Computed values

| crystal | symmetry | case | functional | remark | E_f [eV per atom] | experiment |
|---|---|---|---|---|---|---|
| CrN6Nb3Ti2 | Cm | - | WC | doubtful: it includes the strain energy of another functional's geometry | -1.53 | - |
| MoNiPt | Imm2 | - | DFT-PBE | doubtful: it includes the strain energy of another functional's geometry | -0.23 | - |
| Cu5In4Sn | Cm | - | rSCAN | doubtful: it includes the strain energy of another functional's geometry | 0.09 | - |
| cubic PbTiO3 | Pm-3m | started as Pm-3m | DFT (LDA) | - | -2.57 | PbTiO3 (macedonite, P4mm): formation enthalpy -1198.7 kJ/mol (298.15 K) |